orthorhombic ordered Zn0.25Cd0.75S0.25Se0.5Te0.25 (Amm2, no. 38) by HSE06 (remark: doubtful: it includes the strain energy of another functional's geometry) -> energy of mixing from Cd4SSe2Te and Zn4SSe2Te in the Amm2 structure 41.63 meV/atom
orthorhombic ordered Zn0.75Cd0.25S0.25Se0.5Te0.25 (Ima2, no. 46) by HSE06 -> energy of mixing from Cd4SSe2Te and Zn4SSe2Te in the Amm2 structure 12.82 meV/atom